First-principles data

- KLi2As (space group R3m), keeping the KLi2P lattice: MS0 theoretical band gap 0.64 eV
- ordered Ga0.5Al1.5NAs (space group P3m1): GGA-PBEsol (remark: without LO-TO splitting) ω_max(Γ) 674 cm⁻¹
- SnSO (space group P21212): rVV10 average volume per atom 19.7 A^3/atom
- Ta2PdSi2 (space group Immm): DFT-LDA D(E) averaged from about 0.4 eV below to about 0.4 eV above EF 0.318 states/eV per atom